Simulation summary

Crystal	Symmetry	System	Theory	Remark	Result
zinc-blende InP	F4̄3m	nitrogen interstitial (Nᵢ), uncharged, spin magnetic moment 1 μB	hybrid DFT (HSE06)	from a small supercell, whose images affect the defect strongly; rough, as an atom is too loosely held to be harmonic	smallest eigenvalue of the on-site force-constant matrix of N 1.6 eV/Å²; intermediate principal value of the onsite force-constant tensor Φii of the nitrogen atom 15.8 eV/Å²; on-site spring constant k_max of nitrogen in the direction of greatest stiffness 35.4 eV/Å²
cyclo[CH2CH2CHCHCH] adsorbed on Rh(100)	-	-	r2SCAN+rVV10//rev-vdW-DF2	the same calculation in rev-vdW-DF2 missed its lab check	formation energy with CH₄(g) and H₂(g) as reference states 3.69 eV